DFT results

formula  case  method  remark  reaction energy (each species adsorbed separately) [eV]
the reaction MoO* → Mo* + O* on Mo(110) precovered with 7.1 C per nm²  1.12 nm² cell  RPBE//rev-vdW-DF2  this method puts whole depositions too far uphill; the surface itself rearranges; the layer rearranges into a higher form than its reference, and a lower one may exist; the layer rearranges into a lower form than its reference; the layer has a lower arrangement that the search missed; the search may have missed a lower arrangement of the layer; may include a further rebuilding of the surface  -0.09
CCH₂CH₂CCCH₂CHC* → CCH₂CH₂CCCHCHC* + H* on Ru(0001)  -  optB88-vdW//rev-vdW-DF2  not checked against measurements  -0.06